Computed values

r²SCAN+rVV10 predicts that a Cl atom (bonded to Hf; one of 4 alike) of intact adsorbed HfCl4 on F-terminated α-cristobalite SiO₂(101) (4.9 F/nm²) (coverage 0.61 per nm²) has a bond length Cl-Hf of 2.29 Å and a height above the adsorbate-free surface's top heavy atom of 4.2 Å.